Simulation summary

Crystal, Space group, System, Theory, Remark, Result
Fe4Pd4Ni5, I4/m, -, EAM (force field), -, shear modulus (VRH average) 43.40 GPa; E_Hill 118.8 GPa; elastic stiffness constant C11 184.2 GPa; elastic stiffness constant C12 124.3 GPa; elastic stiffness constant C13 140.5 GPa; elastic stiffness constant C33 175.7 GPa
Ac2SiBr2, P-3m1, "sheet, 2 layers", rVV10, -, ionization potential 4.77 eV
ordered Ta0.625Nb0.375C, P4/mmm, "Pb-on-Ta substitution (site 2 of 2), 1 out of 10", r2SCAN meta-GGA, -, density of states within about 0.4 eV of the Fermi energy 0.321 states/eV per atom
Zr2N2O, C2/m, "(010) surface, 8.5 Å film", DFT-LDA, -, ionization potential 5.00 eV
Co2NiAl3, P4/mmm, "(110) facet, 8.0 Å thick film", HSE06 hybrid DFT, -, density of states within about 0.2 eV of the Fermi energy 0.338 states/eV per atom
LaPdAgSn2, P4/nmm, -, r2SCAN+SOC, doubtful: it includes the strain energy of another functional's geometry, formation energy -0.70 eV/atom
WIrRh2, Amm2, "Nb-on-W substitution (site 2 of 2), 1 out of 8", HSE06 hybrid DFT, -, energy of substitution -1.49 eV
Ni3Sn-type Mn3Sn, -, "Ge-on-Sn substitution, 1 out of 6", PET-OMat-S (machine-learned potential), -, energy of substitution -0.37 eV
Ti3Ir2In3, P-62m, "(10-10) facet, 19.0 Å thick film", r2SCAN+SOC, -, work function φ 4.17 eV
YGa6Al, P4/mmm, "neutral Al monovacancy, vs. pure elements, 64 atoms/cell", r2SCAN meta-GGA, -, E_f -0.02 eV
TiGeO4, P21212, "neutral O vacancy (next to 2 Ge and 1 Ti), 24-atom cell, from the pure elements", MACE-MPA-0 (machine-learned potential), -, E_f 3.63 eV
ScFe4P2, P4_2/mnm, -, MACE-MPA-0 (machine-learned potential), -, volume per atom 12.2 Å³ per atom
ZrPdSn, Pnma, "(010) facet, 9.0 Å thick film", HSE06 hybrid DFT, -, density of states within about 0.2 eV of the Fermi energy 0.570 states/eV per atom
Au5CuBi4, -, "(110)-oriented film, approximately 12 Å thick, with P on the outermost Bi sites", r2SCAN meta-GGA, -, calculated energy band gap 0.00 eV
D019 WIr3, -, "Ta-on-Ir substitution, 1 out of 18", HSE06 hybrid DFT, -, density of states within about 0.4 eV of the Fermi energy 0.454 states/eV per atom
SrGeOSe2, P212121, "(100) surface, 9.3 Å film", r2SCAN meta-GGA, -, surface energy 0.58 J m-2
Mg2Y2Ag3Au, I4mm, -, r2SCAN+SOC, -, volume per atom 20.9 Å³ per atom
LaRh2ZnSi, P4/nmm, -, r2SCAN meta-GGA, -, density of states within about 0.4 eV of the Fermi energy 0.416 states/eV per atom
MnCr3Ga2, Amm2, -, DFT (PBEsol), -, density of states within about 0.4 eV of the Fermi energy 0.779 states/eV per atom; mixing energy relative to Mn2Ga and Cr2Ga in the I4/mmm structure -11.91 meV/atom
CaPtGa, P-6m2, -, PET-MAD-S 1.6 (machine-learned potential), -, formation energy -0.94 eV/atom
La9InAl2, P4/mmm, "Y-on-La substitution (site 3 of 4), 1 out of 18", MACE-MPA-0 (machine-learned potential), -, energy of substitution 0.11 eV
MoP, P3m1, "Al-on-Mo substitution, 1 out of 18", DFT (PBEsol), -, density of states within about 0.4 eV of the Fermi energy 0.400 states/eV per atom
Ca5Ge3, I4/mcm, "Pb substituting for Ge (8-fold site), 1 in 12", HSE06 hybrid DFT, -, energy of substitution -0.30 eV
CrN2, P63/mmc, "V substituting for Cr, 1 in 18", DFT (PBEsol), -, energy of substitution -0.48 eV
TaNb2MoS8, P1, -, r2SCAN+rVV10, -, density of states within about 0.4 eV of the Fermi energy 0.539 states/eV per atom
Zr6C2N, P4_2/mnm, "(100) facet, 10.8 Å thick film", HSE06 hybrid DFT, -, work function φ 2.83 eV
SrSn2Te3, C2/m, "(010) facet, 6.8 Å thick film", r2SCAN meta-GGA, -, mean nearest-neighbour distance 3.173 Å; slab thickness between the outermost nuclei 4.837 Å; smallest interatomic separation 3.089 Å
La2TiZnBiAsO2, I2_12_12_1, -, r2SCAN meta-GGA, -, formation energy -1.96 eV/atom
ordered Ga0.25Al0.75As0.25Sb0.75, P3m1, "(11-20) facet, 4.3 Å thick film", HSE06 hybrid DFT, -, calculated energy band gap 2.21 eV
CN, Pnnm, "Be-on-N substitution, 1 out of 16", r2SCAN+D3(BJ), -, calculated maximum bandgap in the neighbourhood of the Fermi energy 2.431 eV; calculated electronic gap between occupied and empty levels 0.236 eV
MgBeHg8S4Se6, C2, -, r2SCAN meta-GGA, -, mixing energy relative to MgHg4S2Se3 and BeHg4S2Se3 in the Imm2 structure -8.583 meV/atom
PdAsS, P2_13, "(001) facet, 11.8 Å thick film", WC, -, electron affinity χ 5.07 eV